First-principles data

At the PBEsol level, MnRu4CuGa2 (P4/mmm, No. 123) shows a magnetization M of 0.3 μB per atom.
According to rev-vdW-DF2, GaAl2Se3 (C2/m, No. 12) has a me* of 0.26 m_0.
At the PBEsol level, Ru4IrCo (P3m1, No. 156) (under uniaxial strain of -1.6% in the [11-20] direction) shows a mean transverse strain ε_trans of 0.387 %.
At the HSE06 level, TlIBr6 (P-1, No. 2) shows a calculated VBM–CBM gap of 2.5 eV.
At the LDA level, Y3Au4As4 (Immm, No. 71) shows an electronic density of states near the Fermi level (within about 0.4 eV) of 0.411 states/eV per atom.
According to PET-OMAD-S+D3(BJ) (machine-learned potential), Mg5Se4Te (I4/m, No. 87) has a formation energy from the elements of -1.2 eV atom⁻¹.
At the HSE06 level, tetragonal tungsten bronze K3Li2Nb5O15 (P4/mbm, No. 127) (biaxial ε∥ = +3%, (110) plane) shows a lattice parameter a of 12.71 angstrom, a c-axis lattice parameter of 4.082 angstrom, a ρ_calc of 4.210 g/cc, a ⟨dNN⟩ of 2.101 angstrom, a shortest bond length from Li to its first coordination sphere of 2.086 angstrom and a largest Li–ligand distance in the first coordination shell of 2.287 angstrom. In the lab, unstrained K3Li2Nb5O15 (tungsten bronze, P4bm) shows a density of 4.3 g/cm³ (single crystal).
At the PBEsol level, USn (R-3m, No. 166) (uniaxial strain ∥ [0001]: +2.4%, transverse dimensions constant) (remark: doubtful) shows a mean carrier speed at the Fermi energy of 2.347 10⁵ m/s.
At the PBEsol level, Ag3AlS4 (Fmm2, No. 42) shows a calculated VBM–CBM gap of 0.0 eV.
According to RS-DDH, CH4N2O (P2_12_12, No. 18) (at 2 GPa) has a calculated VBM–CBM gap of 8.8 eV.
At the SevenNet-0 (machine-learned potential) level, Mg2CdZn2Se5 (I-4m2) shows an isotropic shear modulus μ (Hill approximation) of 16.77 GPa, a VRH Young's modulus of 45.13 GPa, a stiffness matrix element C11 of 77.27 GPa, a stiffness matrix element C12 of 25.65 GPa, a stiffness matrix element C13 of 42.04 GPa and a stiffness matrix element C33 of 65.86 GPa.
At the HSE06 level, Pb7SnSe8 (Fm-3m, No. 225) (biaxial ε∥ = +1%, (001) plane) shows a calculated min. direct gap of 0.425 eV, an energy relative to the unstrained structure of 2.315 meV/atom and a mean in-plane stress (negative in compression) of 1.281 GPa.
At the HSEsol level, Pb3SnS2Se2 (Pmm2, No. 25) (under uniaxial strain of +1.5% in the [100] direction) shows a calculated VBM–CBM gap of 0.3 eV.
According to vdW-DF-C09, Zn6NAsBi2 (Fm-3m, No. 225) has an electronic density of states near the Fermi level (within about 0.2 eV) of 0.396 states/eV per atom.
At the PBEsol level, α-Bi2SeO5 (remark: doubtful: it includes the strain energy of another functional's geometry) shows a formation energy from the elements of -1.0 eV atom⁻¹. In the lab, Bi2SeO5 (Aem2) shows a formation enthalpy of -902.5 kJ/mol (polycrystal, 298.15 K, solution calorimetry).
According to r2SCAN+rVV10, Sc2NiCu2 (I4/mmm) has a volume per atom of 15 A^3/atom.